Task: estimate the r2SCAN meta-GGA result for coesite (SiO<sub>2</sub>).
Answer: ρ 2.90 g cm⁻³, E<sub>compound</sub> − E<sub>competing</sub> phases 14 meV per atom and cohesive energy (E<sub>coh</sub>) 6.46 eV per atom
When it is measured, the density is 2270 kg/m³ (α tridymite) and the cohesive energy is 1853.9 kJ/mol (coesite, 298 K, enthalpy of atomisation from thermochemical data).

Task: estimate the r2SCAN meta-GGA result for Y2BiO2 (I4/mmm).
Answer: shear modulus μ 36 GPa and E 93 GPa

Task: estimate the HSE06 hybrid DFT result for Mg<sub>2</sub>NF (I4<sub>1</sub>/amd).
Answer: calculated bandgap energy 3.60 eV

Task: estimate the r2SCAN meta-GGA result for Ba<sub>4</sub>B<sub>2</sub>ON<sub>4</sub> (Cmce).
Answer: shear modulus μ 18 GPa and E 49 GPa

Task: estimate the r2SCAN meta-GGA result for Ba<sub>2</sub>MnTeO<sub>6</sub> (Fm-3m).
Answer: incompressibility 130 GPa

Task: estimate the r2SCAN meta-GGA result for Ag<sub>2</sub>HgSiTe<sub>4</sub> (I-4).
Answer: ρ 6.26 g cm⁻³, E<sub>compound</sub> − E<sub>competing</sub> phases -4 meV per atom and cohesive energy (E<sub>coh</sub>) 2.63 eV per atom

Q: What does r2SCAN, quasi-harmonic to first order give for delafossite YCuO<sub>2</sub> (R-3m)?
A: The mean linear thermal expansion coefficient at 300 K from r2SCAN is 2.3 ppm/°C, the linear thermal expansivity α averaged from 300 K to 1000 K using the r2SCAN meta-GGA is 3.5 ppm/°C, the r2SCAN-calculated mean Grüneisen constant at 300 K is 0.39 and the α<sub>V</sub> B<sub>T</sub> (300 K, r²SCAN) is 0.85 MPa/K.

Task: estimate the r2SCAN+U result for CrV<sub>3</sub>O<sub>6</sub> (P1).
Answer: formation energy from the elements -2.48 eV per atom

Task: estimate the r2SCAN, harmonic result for Th<sub>3</sub>TlC<sub>2</sub> (P6<sub>3</sub>/mmc).
Answer: lowest optical phonon frequency ω<sub>opt</sub>(Γ) in r2SCAN (< 0 if imaginary) 20 cm^-1, highest zone-centre mode frequency from r²SCAN, neglecting LO–TO splitting 396 cm^-1, DFT (r2SCAN) frequency of the lowest-lying period-doubling lattice mode (imaginary taken as negative) 12 cm^-1, largest imaginary phonon frequency (r2SCAN, given as negative, 0 if none) 0 cm^-1, maximum phonon energy ħω_max (r²SCAN) 403 cm^-1 and average phonon frequency (r2SCAN) 172 cm^-1

Task: estimate the r2SCAN+rVV10 result for Ag<sub>2</sub>CdSiTeSe<sub>3</sub> (Cm).
Answer: magnetic moment per atom 0.00 μB/atom

Task: estimate the r2SCAN+U result for SrFeSbO<sub>5</sub> (Pbam).
Answer: maximum local moment m<sub>max</sub> 3.91 μB, J<sub>s</sub> 0.00 T and magnetic energy difference ΔE = E<sub>other</sub> − E<sub>FM</sub> (lowest-energy other order) -5 meV per magnetic atom

Task: estimate the DFT (PBEsol) result for GdFe2 (Fd-3m) (along: 1 0 0).
Answer: ideal tensile strength 18.5 GPa and tensile strain at maximum stress 40 %